Formula & Symmetry & Functional & Density of states at the Fermi level [per eV per atom] \\
\hline
Ag5Sn2Se7 & C2 & r2SCAN+rVV10 & 0.43 \\
Ge$_4$PtRh$_3$Y$_2$ & P-4m2 & r²SCAN & 0.37 \\